Computed values

Compound  Space group  System  Theory  Remark  Result
ZrSiO4  I41/amd  gallium on the silicon site  DD-RSH-CAM  a further charge may be stable; this method missed its lab check  lowest stable charge -1 e
NiAl  Pm-3m  vacancy-mediated migration of vanadium, on Ni's site, paired with a vacancy of Ni  r²SCAN  this method missed its lab check; an upper bound  activation energy of diffusion at a fixed vacancy concentration 2.78 eV
bare (0001) surface of β-Si3N4  -  etch step ClF3(g) → ClF (on 1 Si) + 2 F (each on 1 Si) (ClF3 breaking its Cl-F bond), 1.50 nm² cell  r2SCAN+rVV10  the surface is metastable, as it has a lower form  zero-point correction to the reaction energy (from the separated reactants to the product) 0.03 eV
clean Cu(111) surface  -  Si atom (bonded to O and 3 C) of intact adsorbed SiMe3(OH), coverage 1.14 per nm²  r2SCAN ΔSCF on r2SCAN+rVV10 geometries  its lab check passed, but had no case like this; the hole is probably overscreened in this small cell  core-level Si 2p3/2 binding energy (from the Fermi level, calibrated to one measured line) 101.35 eV
polar orthorhombic (Pca21) Hf0.5Zr0.5O2 with Zn on 3.12% of the cation sites and W on 3.12% of the cation sites  -  stress-free, one quasi-random Hf15Zr15ZnWO64 cell  GGA-PBEsol  not checked against measurements  Hill bulk modulus 201 GPa; Hill shear modulus 101 GPa
wurtzite GaN  P63mc  Ag on Ga's site, charge 0, spin 1, about Cs symmetry, nucleus: Ga with 4 N at 1.92 to 1.95 Å, 3.85 Å from the atom with the most spin, mean of 2 alike  DD-PBE0 on HSE06 geometries  -  quadrupole coupling eQVzz/h of ⁶⁹Ga -8.10 MHz; net spin on the atom (in its Voronoi cell) 0.005 electrons
amorphous SiO2 with 4.1 OH per nm²  -  C atom (in a molecule with no bond to the surface; bonded to 2 H and 2 C; one of 2 alike) of intact adsorbed BuNH2, coverage 0.69 per nm²  r2SCAN ΔSCF on r2SCAN+rVV10 geometries  not checked against measurements; one small patch, and a learned potential made the glass; the surface is metastable, as it has a lower form  core-level C 1s binding-energy shift (relative to C bonded to 2 H and 2 C in gaseous BuNH2, a mean over 2 such atoms) -0.61 eV; initial-state part of the C 1s shift (relative to C bonded to 2 H and 2 C in gaseous BuNH2, a mean over 2 such atoms) 0.16 eV; final-state (screening) part of the C 1s shift (relative to C bonded to 2 H and 2 C in gaseous BuNH2, a mean over 2 such atoms) -0.77 eV
the reaction SiH2I2* → SiHI2* + H* on Si-terminated C54-TiSi2(111) precovered with 1.7 C6H6 per nm²  -  1.82 nm² cell  rev-vdW-DF2  an earlier saddle may be higher  Si-H distance in the transition state (breaking bond) 2.46 Å; magnitude of the transition state's imaginary frequency (rigid slab) 198 cm-1; net Bader charge on the adsorbate in the transition state -1.05 e; zero-point correction to the forward barrier -0.04 eV
CH3CH2CH2CH(ads) → CH3CH2CH2C(ads) + H(ads) on the Rh(100) surface  -  -  harmonic transition-state theory on RPBE//rev-vdW-DF2  -  log10 of the forward rate constant in s⁻¹ (200 °C) 12.7; log10 of the forward rate constant in s⁻¹ (300 °C) 12.8; log10 of the forward rate constant in s⁻¹ (400 °C) 12.8; log10 of the backward rate constant in s⁻¹ (300 °C, per site at unit coverages) 5.8
ferroelectric orthorhombic HfO2  -  scandium on the hafnium site next to fluorine on the oxygen site, charge -1, spin 1/2, on the O site with 3 Hf at a mean 2.10 Å, about C1 symmetry, nucleus: Hf with 7 O at 2.04 to 2.26 Å, 5.93 Å from the atom with the most spin  HSE06  hardly checked against measurements for such a metal; this charge is never the stable one; the electron may be partly the host's own; the orbital term is left out, and may be large; the isotropic part lacks core polarization  principal ¹⁷⁷Hf hyperfine value (smallest in size) 14.4 MHz; principal ¹⁷⁷Hf hyperfine value (middle in size) 14.8 MHz; principal ¹⁷⁷Hf hyperfine value (largest in size) 15.8 MHz
amorphous indium gallium oxide with an atomic In:Ga ratio of 3:1  -  In atom (with a share of the trapped electrons; neighbours O at 2.18, 2.23, 2.25, 2.26 and 2.34 Å; nearest metal In at 2.78 Å; 1.97 Å from the defect) at an O vacancy with one H 2.3 Å away (charge -1; as H on metal; the missing O was bonded to 3 In; the metals nearest to the vacant site are In at 1.3 Å, In at 2.0 Å, In at 2.5 Å, In at 3.7 Å and In at 3.8 Å)  LAK ΔSCF on r2SCAN geometries  not checked against measurements; a learned potential made the glass; the structure isn't a minimum in HSE06; it may ionize in a larger cell; metals trap two of the electrons, and in HSE06 such forms are almost never as stable as charge +1; without the cell's charged background, about 0.2 eV higher per unit of positive charge  core-level In 3d binding-energy shift (relative to its element's mean in the defect-free film) -0.34 eV
reaction Ir(C2H4)2(acac)* → Ir(C2H4)2* + acac* on Ir(111) precovered with 5.6 NH per nm²  -  1.61 nm² cell, acac: acetylacetonate  RPBE//rev-vdW-DF2  the layer has a lower arrangement that the search missed; the search may have missed a lower arrangement of the layer; the reactant is unbound in this method, so this means little  activation barrier from the adsorbed reactant 0.31 eV
the gas-phase protolysis Ti(N(CH3)2)4 + HI → Ti(N(CH3)2)3I + HN(CH3)2  -  -  ωB97M-V//ωB97X-D3(BJ)  this method missed its lab check on transition metals' reaction enthalpies  reaction enthalpy at 298 K -101.8 kJ/mol; Gibbs energy of reaction at 100 °C and 1 bar -107.4 kJ/mol; Gibbs energy of reaction at 200 °C and 1 bar -109.4 kJ/mol; Gibbs energy of reaction at 300 °C and 1 bar -111.3 kJ/mol; Gibbs energy of reaction at 400 °C and 1 bar -113.1 kJ/mol
hydroxylated β-Ga2O3(010), with 5.8 terminal OH and 5.8 bridging OH per nm²  -  reaction O-InCl2* + H2O → O-InCl(OH)* + HCl (co-reactant's ligand exchange; following O-H* + InCl3 → O-InCl2* + HCl; the grafted In is bonded to one O and two OH of the surface), 1.37 nm² cell  transition-state theory on ωB97M-V//r2SCAN+rVV10  r2SCAN+rVV10 missed its lab check on barriers; the barrier may be largely the molecule's release from another site; the products lie above the transition state  log10 of the rate of crossing the barrier in s⁻¹ (from the gas at 1 Torr, per free site, 100 °C) -2.9; log10 of the rate of crossing the barrier in s⁻¹ (from the gas at 1 Torr, per free site, 200 °C) -1.9; log10 of the rate of crossing the barrier in s⁻¹ (from the gas at 1 Torr, per free site, 300 °C) -1.3; log10 of the rate of crossing the barrier in s⁻¹ (from the gas at 1 Torr, per free site, 400 °C) -0.9; log10 of the rate constant of crossing the barrier in s⁻¹ (from the adsorbed state, 100 °C) -1.8; log10 of the rate constant of crossing the barrier in s⁻¹ (from the adsorbed state, 200 °C) 1.2
IrO2  P42/mnm  interstitial He, most stable site, He next to 6 O and 2 Ir, He taken from He gas  PBEsol on rescaled r2SCAN geometries  not checked against measurements  solution energy (without zero-point energy) 2.01 eV; solution energy (with zero-point energy from r2SCAN) 2.12 eV
one adsorbed bismuth atom at a step with a triangular microfacet (B type) on the (0001) surface of hafnium  -  -  transition-state theory on r2SCAN+rVV10 with PBEsol's prefactor  this method missed its lab check on barriers; the slab's magnetism may be an artefact; the prefactor is assumed, and may be tenfold off  rate per path of descending the step by exchange (25 °C) 3.7e+08 s⁻¹; rate per path of descending the step by exchange (100 °C) 1.8e+09 s⁻¹; rate per path of descending the step by exchange (250 °C) 1.1e+10 s⁻¹; rate per path of descending the step by exchange (400 °C) 3.1e+10 s⁻¹